Si_2O≡Si dangling bond near the Si(001)/HfSiO4 interface, 0.6 Å into the Si from interface 2, the lower (001) face of Si against HfSiO4, total charge +1, reaction: Si-H + H on an anion → bare Si + H2 / DFT-r2SCAN (remark: one path at one site in one model; the reactants have a lower arrangement; the same calculation in HSE06 missed its lab check) / activation barrier in the forward direction 0.67 eV / ΔE = E_final − E_initial 0.49 eV
C dangling bond (backed by three C) near the interface of SiO2 on diamond(111), 0.8 Å into the diamond from interface 2, total charge 0, reaction: C• + H2 → C-H + H / DFT-HSE06 (remark: one path at one site in one model; not checked against measurements) / activation barrier in the forward direction 0.08 eV / reverse barrier 0.33 eV / ΔE = E_final − E_initial -0.24 eV
O vacancy in the vicinity of the a-InGa3Zn2O8/a-Al2O3 interface, 0.3 Å into the amorphous InGa3Zn2O8 from interface 1, total charge +2, reaction: H in the O vacancy + H on a nearby anion → the vacancy + H2 / HISS (remark: one path at one site in one model; not checked against measurements) / activation barrier in the forward direction 2.16 eV / reverse barrier 0.74 eV / ΔE = E_final − E_initial 1.41 eV
N vacancy near the Si3N4/polar-Al0.25Ga0.75N interfaces, 1.4 Å into the amorphous Si3N4 from interface 2, the N face, (000-1), of Al0.25Ga0.75N against Si3N4, total charge +2, reaction: H in the N vacancy → the vacancy + H on a nearby anion / HISS (remark: one path at one site in one model; not checked against measurements) / activation barrier in the forward direction 1.45 eV / reverse barrier 2.92 eV / ΔE = E_final − E_initial -1.47 eV
Ge2O≡Si• center near the interface of HfO2/SiO2 with Si0.75Ge0.25(001) coherently strained to Si, 0.4 Å into the Si0.75Ge0.25 from interface 4, the lower (001) face of Si0.75Ge0.25 against SiO2, total charge 0, reaction: Si• + HCl → Si-Cl + H / DFT-r2SCAN (remark: one path at one site in one model; the released atom ends up bonded, not free; not checked against measurements) / activation barrier in the forward direction 0.82 eV
Si dangling bond (three C back bonds) near the interface of SiO2 with the polar faces of 4H-SiC, 0.8 Å into the 4H-SiC from interface 1, the Si face, (0001), of 4H-SiC against SiO2, total charge 0, reaction: Si• + H2O → Si-OH + H / r2SCAN+rVV10 (remark: one path at one site in one model; the released atom ends up bonded, not free; not checked against measurements) / activation barrier in the forward direction 1.17 eV / reverse barrier 2.65 eV / ΔE = E_final − E_initial -1.47 eV
a Si dangling bond (backed by three Si) near the interface of SiO2 on Si0.75Ge0.25(001) strained to Si, 0.8 Å into the Si0.75Ge0.25 from interface 2, total charge 0, reaction: Si-F + H2O → Si-OH + HF / HISS (remark: one path at one site in one model; may include a change elsewhere in the stack; not checked against measurements) / activation barrier in the forward direction 0.72 eV / reverse barrier 0.41 eV / ΔE = E_final − E_initial 0.31 eV
a Si dangling bond (backed by two N and one O) near the interface of Si2N2O on Si(001), 3.5 Å into the amorphous Si2N2O from interface 1, total charge 0, reaction: Si• + H2O → Si-OH + H / HISS (remark: one path at one site in one model; the released atom ends up bonded, not free; not checked against measurements) / activation barrier in the forward direction 1.27 eV / reverse barrier 1.34 eV / ΔE = E_final − E_initial -0.07 eV
SiO2 on Si(110), Si dangling bond (backed by three Si, a centre of the Pb family) near the interface, 0.9 Å into the Si from interface 1, total charge 0, reaction: Si• + HF → Si-F + H / LC-ωPBE (remark: one path at one site in one model; the released atom ends up bonded, not free; not checked against measurements) / activation barrier in the forward direction 1.21 eV / reverse barrier 1.29 eV / ΔE = E_final − E_initial -0.08 eV
O vacancy near the amorphous SiO2/amorphous InGaZnO4 interface (model 2), 1.8 Å into the amorphous SiO2 from interface 1, total charge 0, reaction: Si-Si + HCl → Si-Cl + H-Si / DFT-HSE06 (remark: one path at one site in one model; may include a change elsewhere in the stack; not checked against measurements) / activation barrier in the forward direction 0.42 eV / reverse barrier 3.63 eV / ΔE = E_final − E_initial -3.21 eV
regular Si–Si pair bond in the near-interface region of Si4O5N2 on Si(001), 1.0 Å into the Si from interface 1, total charge 0, reaction: Si-Si + HF → Si-F + H-Si / r2SCAN+rVV10 (remark: one path at one site in one model; not checked against measurements) / activation barrier in the forward direction 1.32 eV / reverse barrier 1.86 eV / ΔE = E_final − E_initial -0.54 eV
Si_2O≡Si dangling bond near the Si(001)/Al2O3 interface, 0.6 Å into the Si from interface 1, the upper (001) face of Si against Al2O3, total charge 0, reaction: Si• + H2O → Si-OH + H / r2SCAN+rVV10 (remark: one path at one site in one model; the released atom ends up bonded, not free; an end point may not be fully relaxed; more than one step, with one saddle converged; the path dips below its start; not checked against measurements) / activation barrier in the forward direction 0.26 eV
Ge3≡Ge• dangling bond near the GeO2/Ge(001) interface, model 2, 0.2 Å into the Ge from interface 2, total charge 0, reaction: Ge• + H2 → Ge-H + H / r2SCAN+rVV10 (remark: one path at one site in one model; the released atom ends up bonded, not free; not checked against measurements) / activation barrier in the forward direction 1.41 eV / reverse barrier 1.25 eV / ΔE = E_final − E_initial 0.16 eV
non-defect O atom near the interface of a-In3GaZn2O8 with an a-Al2O3 overlayer, 3.2 Å into the amorphous Al2O3 from interface 2, total charge +1, reaction: O-H → H on another O, sought towards the channel's middle / DFT-r2SCAN (remark: one path at one site in one model; the bonds that change differ from those named; not checked against measurements) / activation barrier in the forward direction 1.01 eV
O vacancy in the vicinity of the a-SiO2/a-HfO2 interface, 2.0 Å into the amorphous HfO2 from interface 1, total charge 0, reaction: among the atoms of the O vacancy + H2, a step that breaks Hf-H, Hf-O, Hf-H, Hf-O, Hf-O and Hf-H and forms Hf-O, Hf-H, Hf-O, Hf-O, Hf-O, Hf-O, Hf-H, Hf-H and O-Si / r2SCAN+rVV10 (remark: one path at one site in one model; a more direct path may be much lower; may include a change elsewhere in the stack; the start was held apart, and is no minimum; a doubtful saddle; no saddle lies above both ends; the start differs between HSE06 and r2SCAN; not checked against measurements) / activation barrier in the forward direction 0.00 eV
regular Al-O bond near the interface of Al2O3 on Al0.25Ga0.75N(0001), 1.6 Å into the amorphous Al2O3 from interface 1, the Ga face, (0001), of Al0.25Ga0.75N against Al2O3, total charge 0, reaction: among the atoms of Al-O + H2O, a step that breaks Ga-O, O-Al, O-Al, Al-O and O-H and forms Ga-O, Al-O, O-H, O-Al, Al-O, Al-O and Al-O / DFT-r2SCAN (remark: one path at one site in one model; a more direct path may be much lower; more than one step, with one saddle converged; not checked against measurements) / activation barrier in the forward direction 0.66 eV / reverse barrier 1.30 eV
O vacancy in the vicinity of the a-InGaZn4O7/a-HfO2 interface, 6.6 Å into the amorphous InGaZn4O7 from interface 2, total charge +2, reaction: H in the O vacancy + H on a nearby anion → the vacancy + H2 / HISS (remark: one path at one site in one model; not checked against measurements) / activation barrier in the forward direction 1.81 eV / reverse barrier 0.85 eV / ΔE = E_final − E_initial 0.96 eV
non-defect O atom near the interface of a-In3GaZn2O8 with an a-HfO2 overlayer, 1.2 Å into the amorphous HfO2 from interface 2, total charge +1, reaction: O-H → H on another O, sought towards the channel's middle / DFT-HSE06 (remark: one path at one site in one model; not checked against measurements) / activation barrier in the forward direction 0.30 eV / reverse barrier 0.07 eV / ΔE = E_final − E_initial 0.23 eV
a regular In-O bond near the interface of amorphous Al2O3 on amorphous InGaZnO4, 2.0 Å into the amorphous InGaZnO4 from interface 1, total charge 0, reaction: In-O + NH3 → In-NH2 + H-O / HISS (remark: one path at one site in one model; the bonds that change differ from those named; an end point may not be fully relaxed; more than one step, with one saddle converged; not checked against measurements) / activation barrier in the forward direction 0.93 eV
Ge dangling bond with two Ge and one Si back-bond near the SiO2/Si0.25Ge0.75(001) interface, the Si0.25Ge0.75 relaxed, 0.5 Å into the Si0.25Ge0.75 from interface 2, total charge 0, reaction: Ge• + H2 → Ge-H + H / HISS (remark: one path at one site in one model; the released atom ends up bonded, not free; the reactants have a lower arrangement; the same calculation in HSE06 missed its lab check) / activation barrier in the forward direction 0.48 eV / ΔE = E_final − E_initial -0.77 eV
near-interface indium dangling bond (backed by two arsenic atoms and one oxygen atom) in a stack of HfO2 on indium-terminated InAs(001), 0.3 Å into the InAs from interface 1, the upper cation-terminated (001) face of InAs against HfO2, total charge 0, reaction: In• + HF → In-F + H / LC-ωPBE (remark: one path at one site in one model; the start was held apart, and is no minimum; the released atom ends up bonded, not free; the path dips below its start; not checked against measurements) / activation barrier in the forward direction 0.34 eV / ΔE = E_final − E_initial -0.65 eV
N(Si)2 dangling-bond defect near the interfaces of Si3N4 with the polar faces of GaN, 4.8 Å into the amorphous Si3N4 from interface 2, the N face, (000-1), of GaN against Si3N4, total charge 0, reaction: N• + H2 → N-H + H / LC-ωPBE (remark: one path at one site in one model; not checked against measurements) / activation barrier in the forward direction 0.17 eV / reverse barrier 0.77 eV / ΔE = E_final − E_initial -0.59 eV
an O vacancy near the interface of orthorhombic Hf0.5Zr0.5O2(100) on amorphous SiO2, 0.7 Å into the orthorhombic Hf0.5Zr0.5O2 from interface 1, total charge +2, reaction: H in the O vacancy + H on a nearby anion → the vacancy + H2 / DFT-r2SCAN (remark: one path at one site in one model; not checked against measurements) / activation barrier in the forward direction 1.04 eV / reverse barrier 0.26 eV / ΔE = E_final − E_initial 0.78 eV
regular hafnium-oxygen bond near the interface of amorphous HfO2 on amorphous In2O3, 1.5 Å into the amorphous HfO2 from interface 2, total charge 0, reaction: Hf-O + H2O → Hf-OH + H-O / DFT-HSE06 (remark: one path at one site in one model; the bonds that change differ from those named; not checked against measurements) / activation barrier in the forward direction 0.86 eV / reverse barrier 0.30 eV / ΔE = E_final − E_initial 0.56 eV
non-defect O atom near the interface of a-InGaZn4O7 with an a-Al2O3 overlayer, 2.6 Å into the amorphous InGaZn4O7 from interface 2, total charge +1, reaction: O-H → H on another O, sought towards the channel's middle / DFT-r2SCAN (remark: one path at one site in one model; not checked against measurements) / activation barrier in the forward direction 0.95 eV / reverse barrier 0.81 eV / ΔE = E_final − E_initial 0.15 eV
an O vacancy near the interface of amorphous HfO2 on amorphous InGaZnO4, 2.6 Å into the amorphous InGaZnO4 from interface 2, total charge +1, reaction: H in the O vacancy → the vacancy + H on a nearby anion / HISS (remark: one path at one site in one model; not checked against measurements) / activation barrier in the forward direction 1.95 eV / reverse barrier 1.67 eV / ΔE = E_final − E_initial 0.28 eV
normal Al-O bond near the interface of amorphous Al2O3 on bixbyite In2O3(001), 0.4 Å into the amorphous Al2O3 from interface 1, total charge 0, reaction: Al-O + H2 → Al-H + H-O / HISS (remark: one path at one site in one model; the bonds that change differ from those named; not checked against measurements) / activation barrier in the forward direction 1.35 eV / reverse barrier 0.17 eV / ΔE = E_final − E_initial 1.18 eV
a Ga dangling bond (backed by two As and one O) near the interface of Al2O3 on cation-terminated In0.5Ga0.5As(001), 0.5 Å into the In0.5Ga0.5As from interface 1, the upper cation-terminated (001) face of In0.5Ga0.5As against Al2O3, total charge 0, reaction: Ga• + H2O → Ga-OH + H / HISS (remark: one path at one site in one model; the dangling bond's spin starts on another atom; the released atom ends up bonded, not free; the reactants have a lower arrangement; not checked against measurements) / activation barrier in the forward direction 1.10 eV